CaHfTi₂O₇ (P-1); r2SCAN shifted to the HSE06 gap; n(589 nm) at 25° from the a axis: 2.18; index of refraction at 54° to the b-axis for a wavelength of 589 nm: 2.19; n (λ = 589 nm, E at 14° to c): 2.27
Y3MgPd4 (P4/mmm); DFT-r2SCAN; Fermi-level density of states: 0.48 per eV per atom
LaYPd₅Ge₂ (P4/mmm); DFT-r2SCAN; volume-normalized absorption cross section of a small nanosphere in water (400–700 nm): 19 μm²/μm³; volume-normalized absorption cross section of a small nanosphere in water (700–1350 nm): 4.8 μm²/μm³
NbVNiPt (Pmmm); DFT-r2SCAN; mean Bader charge on niobium atoms: 0.99 e; mean Bader charge on vanadium atoms: 0.91 e; mean Bader charge on nickel atoms: -0.41 e; mean Bader charge on platinum atoms: -1.49 e
K₃Y₃PuS₈ (R-3m); r2SCAN+rVV10 shifted to the HSE06 gap; ordinary index no at 589 nm (E ⊥ c): 2.41; nc(589 nm): 2.10
CoInSn₄ (C2/c); DFT-r2SCAN; Drude plasma energy ħΩ_p: 3.83 eV; root-mean-square Fermi velocity: 5.65 ×10⁵ m/s; ρλ: 20.7 ×10⁻¹⁶ Ω m²; smallest principal plasma frequency: 3.54 eV; maximum Drude plasma frequency: 4.26 eV; ρ0λ along the best axis: 17.3 ×10⁻¹⁶ Ω m²
MgTiIrGa (F-43m); DFT-r2SCAN; mean Bader charge on magnesium atoms: 1.61 e; mean Bader charge on titanium atoms: 1.38 e; mean Bader charge on iridium atoms: -2.40 e; mean Bader charge on gallium atoms: -0.59 e
YMg₂Ag (Cmcm); DFT-r2SCAN (remark: metallic, and in good metals electrons carry most of the heat); Pugh's ductility index (B/G): 3.00; longitudinal sound velocity: 4.27 km s⁻¹; transverse speed of sound: 2.05 km s⁻¹; average speed of sound: 2.30 km s⁻¹; Debye temperature TD: 240 K; κL,min: 0.57 W/m-K
CrNiRhIr (Pmm2); DFT-r2SCAN; imaginary part of the interband dielectric function at 0.5 eV: 102; imaginary part of the interband dielectric function at 0.75 eV: 63; imaginary part of the interband dielectric function at 1 eV: 54; imaginary part of the interband dielectric function at 1.25 eV: 49; imaginary part of the interband dielectric function at 1.5 eV: 40; imaginary part of the interband dielectric function at 2 eV: 38
CaAu2Si2 (I4/mmm); DFT-r2SCAN; mean Bader charge on calcium atoms: 1.44 e; mean Bader charge on gold atoms: -0.89 e; mean Bader charge on silicon atoms: 0.17 e
KGeH₂ (P1); DFT-r2SCAN; effective mass of holes in a direction inclined at 11° to [111]: 0.62 m0; effective mass of holes at 16° to the a-axis: 3.1 m0; effective mass of holes in a direction inclined at 6° to [01−1]: 4.5 m0
Sc₂HfRh₄Zn (R-3m); DFT-r2SCAN (remark: metallic, and in good metals electrons carry most of the heat); Pugh's ductility index (B/G): 2.52; longitudinal sound velocity: 5.15 km s⁻¹; transverse speed of sound: 2.63 km s⁻¹; average speed of sound: 2.94 km s⁻¹; Debye temperature TD: 349 K; κL,min: 0.92 W/m-K
KVCl₄ (I4₁/amd); r2SCAN+U+rVV10; convex hull distance ΔE_hull: 95 meV/atom; density ρ: 2.03 g/cm3
Tc₂Br₃F₃ (P2/c); r2SCAN+rVV10; CBM effective mass: 37.00 m0
SrPdZn₂ (Cmcm); DFT-r2SCAN; Sr 4d partial density of states at the Fermi level per eV per Sr atom: 0.81; Pd 4d partial density of states at the Fermi level per eV per Pd atom: 0.15; Zn 3d partial density of states at the Fermi level per eV per Zn atom: 0.007
RbK₃(TeO₃)₂ (P321); DFT-r2SCAN; cell volume per atom: 21.2 Å³/atom
FePSe (Pmn21); DFT-r2SCAN; cell volume per atom: 14.9 Å³/atom
ScHfZr4 (Immm); DFT-r2SCAN; B0: 95 GPa
Li₂Pb₃ThTe₆ (C2/m); r2SCAN+rVV10; mean Bader charge on lithium atoms: 0.91 e; mean Bader charge on lead atoms: 0.80 e; mean Bader charge on thorium atoms: 2.02 e; mean Bader charge on tellurium atoms: -1.04 e
C14H8Cl2N4 (P21/c); r2SCAN+rVV10; me* (DOS): 13 m0; effective conduction band density of states (300 K): 1.1e+21 per cm³; energy separation to the next conduction band: 0.00 eV; hole DOS effective mass: 19 m0; Nv at 300 K: 2e+21 per cm³; ΔE(VB1–VB2): 0.00 eV
ZnC₄O₄·2H₂O (C2/c); DFT-r2SCAN; 11 component of the elastic stiffness tensor in Voigt notation: 50.7 GPa; 12 component of the elastic stiffness tensor in Voigt notation: 25.3 GPa; 13 component of the elastic stiffness tensor in Voigt notation: 40.4 GPa; 22 component of the elastic stiffness tensor in Voigt notation: 25.1 GPa; 23 component of the elastic stiffness tensor in Voigt notation: 35.4 GPa; 33 component of the elastic stiffness tensor in Voigt notation: 171 GPa
C₆H₈N₂O₆ (P-1); r2SCAN+rVV10; me* at 17° from a: 1.9 m0; electron mass 9° off the [11−1] direction: 5.0 m0; electron mass 25° off the [011] direction: 9.6 m0
C8H8Cl2CuN4O8 (C2/c); r2SCAN+rVV10; mean Bader charge on copper atoms: 1.17 e; mean Bader charge on carbon atoms: 0.57 e; mean Bader charge on oxygen atoms: -1.06 e; mean Bader charge on nitrogen atoms: -1.31 e; mean Bader charge on hydrogen atoms: 0.17 e; mean Bader charge on chlorine atoms: 3.33 e
Y5ZnBi2 (Pnma); r2SCAN+rVV10; site-resolved magnetic moment (Zn): -0.05 μ_B
Ba₂BiMgSe₅ (Cmc2₁); r2SCAN+rVV10; formation energy from the elements: -1.46 eV per atom
C₆H₁₄Cl₅MoN₂O₂ (P-1); r2SCAN+rVV10; C 2p orbital occupancy per atom: 2.8; carbon 2p band centre (filled states only, valence band top at zero): -6.14 eV; O 2p orbital occupancy per atom: 4.6; oxygen 2p band centre (filled states only, valence band top at zero): -4.37 eV; Cl 3p orbital occupancy per atom: 5.4; chlorine 3p band centre (filled states only, valence band top at zero): -2.78 eV
In₂Se (P-3m1); r2SCAN+rVV10; 11 component of the elastic stiffness tensor in Voigt notation: 58.9 GPa; 12 component of the elastic stiffness tensor in Voigt notation: 11.8 GPa; 13 component of the elastic stiffness tensor in Voigt notation: 32.6 GPa; 33 component of the elastic stiffness tensor in Voigt notation: 61.3 GPa; 44 component of the elastic stiffness tensor in Voigt notation: 28.3 GPa; 14 component of the elastic stiffness tensor in Voigt notation: -16.8 GPa
MnRh₅S (P4/mmm); DFT-r2SCAN; calculated Eg: 0.00 eV
Mn3Pd12Si (P4/mmm); DFT-r2SCAN; mean Bader charge on manganese atoms: 0.97 e; mean Bader charge on palladium atoms: -0.29 e; mean Bader charge on silicon atoms: 0.64 e
In₂PaI₄Cl₂ (C2/m); r2SCAN+rVV10; Pa-projected spin moment magnitude from a calculation with spin-orbit coupling: 0.85 μ_B; net spin moment with SOC: 0.94 μB per formula unit
C₁₂H₁₂CuN₁₀O₂ (P2₁/c); r2SCAN+rVV10 shifted to the HSE06 gap; refractive index in the long-wavelength limit: 1.73; electronic contribution to the dielectric constant: 3.01; refractive index at a wavelength of 589 nm: 1.76; optical anisotropy Δn in the long-wavelength limit: 0.418; Δn at 589 nm: 0.449; Abbe number (νd): 36
Zn₂CrV₃O₈ (R-3); r2SCAN+U; hole effective mass in the ab plane: 6.7 m0; c-axis hole mass mh,c: 4.5 m0